Task: estimate the r2SCAN+rVV10 result for NiTeSe (Cm) (remark: elastically unstable).
Answer: elastic stiffness constant C46 5.9 GPa